DFT results

| Crystal | Case | Functional | Remark | Result |
|---|---|---|---|---|
| Si(100)-(2×1), with one H on each dimer atom | reaction Si-H* + Mn(EtCp)2 → Si-Mn(EtCp)* + EtCpH (ligand exchange on a hydrogen-ended surface), 1.18 nm² cell | HSE06-D3(BJ)//r²SCAN+rVV10 | not checked against measurements; the path was followed in a higher electronic state | product desorption energy 0.34 eV |
| OH/NH-terminated β-Si3N4(0001) (6.0 OH/nm², 6.0 NH/nm²) | etch step (*N)Si(OH)3 + H2O(g) → *NH + Si(OH)4(g) (H2O breaking the last Si-N back bond, with a neighbouring group of the surface as the proton's relay; once the site has reacted with 2 H2O), 1.50 nm² cell | HSE06-D3(BJ)//r²SCAN+rVV10 | not checked against measurements; a better way to the gas may need less; the reference surface relaxed to a lower form; the surface is metastable, as it has a lower form | desorption energy of the gas-phase product 1.05 eV |
| fluorinated m-HfO2(-111) with 18.3 F/nm² | ligand transfer F* + Htfac → tfac* + HF (tfac = trifluoroacetylacetonate), which hands tfac to a top Hf atom (originally bonded to 5 F and 3 O), 1.31 nm² cell | RPBE//r²SCAN+rVV10 | not checked against measurements; includes a rearrangement after desorption; the starting site has a lower form; the surface is metastable, as it has a lower form | E_des of the gaseous product -1.39 eV |